formula  case  theory  remark  shift in electron barrier height (positive if the EWF increases) [eV]
O-for-N substitution in a monoclinic HfO$_2$(001) stack with TaN(001) electrodes on both sides  4.3 Å inside the electrode from interface 1, at a site bonded to 6 Ta, 7.5×10¹³ per cm²  r2SCAN  one site in one model; includes a wider rearrangement of the stack; only its sign was checked against measurements  -0.02
hydrogen incorporated in place of oxygen in an orthorhombic Hf$_{0.5}$Zr$_{0.5}$O$_2$ thin-film stack contacted on both sides by TiN(111)  0.9 Å from the electrode's outer plane at interface 1, at a site bonded to 3 Ti + 1 Zr, 6.3×10¹³ per cm²  r2SCAN  one site in one model; the oxide holds a little charge at the Fermi level; only its sign was checked against measurements  0.02